Relaxed structures from a DFT study of O on As's site next to a vacancy of Al in AlAs (F-43m)

They can include metastable forms, forms that only their symmetry keeps from distorting, and reference structures, such as a clean host or a free molecule. Many lattices were held, and may come from another functional. Learned potentials proposed many of the starting structures, and made any amorphous part.

A supercell with the defect (31 Al, 31 As and 1 O atoms, net moment 2 μB), relaxed in r2SCAN:
63
Lattice="0 0 11.3573 0 11.3574 0 -11.3574 0 0" pbc="T T T"
Al -5.637 0.064 0.02
Al -8.583 8.476 0.019
Al -0.008 0.051 0.056
Al -8.566 2.85 0.057
Al -2.69 3.19 0.15
Al -0.351 5.527 0.151
O -1.785 4.622 1.056
As -4.146 1.542 1.408
As -7.088 4.261 1.419
As -10.061 6.985 1.408
As -4.244 7.084 1.376
As -7.082 9.921 1.407
As -1.42 9.932 1.417
As -9.936 1.42 1.499
Al -2.689 5.528 2.488
Al -2.783 0.049 2.83
Al -5.657 2.836 2.843
Al -8.567 5.623 2.83
Al -11.355 8.498 2.841
Al -5.656 8.494 2.833
Al -8.503 11.342 2.862
As -4.145 4.27 4.137
As -1.431 6.986 4.135
As -7.11 7.071 4.236
As -4.233 9.949 4.236
As -7.065 1.408 4.271
As -1.341 1.418 4.261
As -9.937 4.18 4.259
As -9.926 9.905 4.271
Al -2.783 2.848 5.63
Al -0.008 5.623 5.628
Al -5.637 5.659 5.614
Al -2.82 8.476 5.613
Al -8.503 2.817 5.694
Al -8.511 8.488 5.686
Al -11.335 11.341 5.695
Al -5.648 11.35 5.686
As -9.926 1.408 7.131
As -4.233 1.443 7.087
As -7.082 4.272 7.115
As -1.42 4.262 7.105
As -9.961 7.072 7.087
As -4.273 7.112 7.058
As -7.103 9.942 7.094
As -1.433 9.92 7.115
Al -11.355 2.838 8.539
Al -5.656 2.845 8.542
Al -2.861 5.701 8.486
Al -5.688 8.528 8.508
Al -0.007 8.494 8.542
Al -8.511 11.35 8.549
Al -2.82 0.065 8.559
Al -8.583 5.659 8.56
As -7.139 7.112 9.924
As -4.273 9.978 9.924
As -7.11 1.443 9.965
As -4.244 4.303 9.952
As -1.464 7.083 9.954
As -9.962 9.949 9.964
As -1.431 1.543 10.05
As -10.06 4.27 10.052
Al -5.709 5.702 11.334
Al -2.861 8.55 11.336

A supercell with the defect (31 Al, 31 As and 1 O atoms, net moment 2 μB), relaxed in HSE06:
63
Lattice="0 0 11.3573 0 11.3574 0 -11.3574 0 0" pbc="T T T"
Al -5.638 0.065 0.021
Al -8.584 8.476 0.021
Al -0.009 0.052 0.057
Al -8.566 2.852 0.057
Al -2.693 3.194 0.15
Al -0.357 5.529 0.15
O -1.788 4.623 1.055
As -4.144 1.543 1.408
As -7.087 4.261 1.419
As -10.063 6.983 1.407
As -4.246 7.086 1.374
As -7.082 9.92 1.407
As -1.42 9.931 1.417
As -9.937 1.422 1.506
Al -2.692 5.529 2.484
Al -2.782 0.049 2.829
Al -5.656 2.836 2.843
Al -8.567 5.622 2.828
Al -11.355 8.496 2.842
Al -5.656 8.495 2.836
Al -8.499 11.338 2.864
As -4.144 4.271 4.135
As -1.432 6.983 4.133
As -7.112 7.069 4.235
As -4.23 9.95 4.235
As -7.064 1.408 4.271
As -1.334 1.419 4.26
As -9.937 4.172 4.257
As -9.926 9.904 4.271
Al -2.781 2.85 5.63
Al -0.009 5.622 5.627
Al -5.637 5.658 5.613
Al -2.819 8.476 5.613
Al -8.498 2.815 5.698
Al -8.51 8.486 5.687
Al -11.333 11.337 5.699
Al -5.646 11.35 5.687
As -9.926 1.408 7.132
As -4.229 1.444 7.086
As -7.081 4.271 7.116
As -1.419 4.262 7.106
As -9.962 7.069 7.085
As -4.274 7.113 7.056
As -7.103 9.944 7.093
As -1.433 9.92 7.116
Al -11.354 2.837 8.54
Al -5.656 2.843 8.541
Al -2.863 5.702 8.484
Al -5.689 8.528 8.508
Al -0.004 8.494 8.542
Al -2.819 0.066 8.56
Al -8.584 5.658 8.56
Al -8.51 11.349 8.55
As -7.142 7.113 9.923
As -4.274 9.981 9.923
As -7.112 1.444 9.967
As -4.246 4.304 9.95
As -1.466 7.085 9.952
As -9.962 9.951 9.966
As -1.432 1.545 10.053
As -10.063 4.271 10.053
Al -5.711 5.704 11.333
Al -2.863 8.552 11.334

A supercell with the defect (31 Al, 31 As and 1 O atoms, net moment 2 μB), relaxed in PBEsol:
63
Lattice="0 0 11.3573 0 11.3574 0 -11.3574 0 0" pbc="T T T"
Al -5.634 0.069 0.026
Al -8.588 8.473 0.025
Al -11.354 0.062 0.073
Al -8.576 2.839 0.073
Al -2.686 3.191 0.154
Al -0.352 5.524 0.155
O -1.782 4.62 1.059
As -4.137 1.541 1.41
As -7.086 4.257 1.422
As -10.06 6.976 1.409
As -4.244 7.085 1.378
As -7.086 9.924 1.405
As -1.414 9.929 1.421
As -9.98 1.466 1.555
Al -2.686 5.525 2.487
Al -2.765 0.059 2.84
Al -5.653 2.833 2.846
Al -8.576 5.606 2.839
Al -11.351 8.492 2.846
Al -5.658 8.497 2.835
Al -8.514 11.353 2.855
As -4.137 4.269 4.138
As -1.43 6.976 4.137
As -1.285 1.463 4.216
As -9.981 4.124 4.212
As -7.113 7.065 4.236
As -4.226 9.953 4.235
As -7.067 1.408 4.271
As -9.926 9.906 4.272
Al -2.766 2.839 5.62
Al -11.354 5.606 5.617
Al -5.634 5.653 5.61
Al -2.815 8.473 5.609
Al -8.514 2.825 5.683
Al -8.511 8.486 5.686
Al -11.344 11.352 5.684
Al -5.646 11.351 5.685
As -9.926 1.407 7.129
As -4.226 1.444 7.084
As -7.086 4.274 7.112
As -1.414 4.257 7.107
As -9.961 7.066 7.083
As -4.276 7.114 7.055
As -7.105 9.946 7.091
As -1.437 9.924 7.112
Al -11.351 2.833 8.543
Al -5.659 2.844 8.54
Al -2.861 5.701 8.482
Al -5.691 8.53 8.506
Al -0.006 8.496 8.54
Al -2.815 0.07 8.563
Al -8.589 5.654 8.563
Al -8.511 11.351 8.55
As -7.143 7.115 9.921
As -4.276 9.981 9.922
As -7.113 1.442 9.972
As -4.244 4.301 9.951
As -1.462 7.083 9.953
As -9.961 9.953 9.97
As -1.431 1.542 10.06
As -10.06 4.269 10.06
Al -5.713 5.703 11.333
Al -2.861 8.554 11.335

A supercell with the defect (31 Al, 31 As and 1 O atoms, net moment 2 μB), relaxed in RPBE:
63
Lattice="0 0 11.3573 0 11.3574 0 -11.3574 0 0" pbc="T T T"
Al -5.635 0.07 0.024
Al -8.588 8.474 0.025
Al -11.355 0.063 0.079
Al -8.579 2.838 0.078
Al -2.682 3.178 0.157
Al -0.339 5.521 0.158
O -1.76 4.599 1.08
As -4.137 1.536 1.411
As -7.085 4.255 1.424
As -10.055 6.976 1.412
As -4.242 7.082 1.385
As -7.092 9.931 1.403
As -1.413 9.926 1.424
As -10.003 1.487 1.57
Al -2.682 5.521 2.501
Al -2.761 0.062 2.841
Al -5.653 2.831 2.847
Al -8.579 5.6 2.841
Al -11.349 8.492 2.848
Al -5.662 8.501 2.832
Al -8.522 0.004 2.85
As -4.137 4.267 4.142
As -1.428 6.977 4.142
As -1.27 1.486 4.193
As -10.003 4.109 4.192
As -7.117 7.064 4.233
As -4.225 9.956 4.233
As -7.07 1.408 4.271
As -9.926 9.909 4.271
Al -2.761 2.837 5.617
Al -11.354 5.601 5.616
Al -5.635 5.654 5.609
Al -2.815 8.474 5.609
Al -11.348 0.004 5.674
Al -8.522 2.829 5.675
Al -8.512 8.487 5.686
Al -5.647 11.351 5.686
As -9.926 1.407 7.126
As -4.225 1.445 7.081
As -7.092 4.276 7.105
As -1.414 4.255 7.11
As -9.963 7.065 7.081
As -4.273 7.113 7.056
As -7.104 9.943 7.093
As -1.436 9.93 7.106
Al -11.35 2.831 8.543
Al -5.662 2.847 8.535
Al -2.86 5.7 8.486
Al -5.688 8.528 8.508
Al -0.007 8.501 8.536
Al -8.512 11.351 8.549
Al -2.815 0.07 8.563
Al -8.588 5.654 8.562
As -7.141 7.113 9.924
As -4.273 9.98 9.924
As -7.117 1.445 9.972
As -4.242 4.295 9.954
As -1.455 7.081 9.955
As -9.963 9.956 9.972
As -1.428 1.537 10.06
As -10.055 4.267 10.059
Al -5.71 5.701 11.336
Al -2.86 8.55 11.337
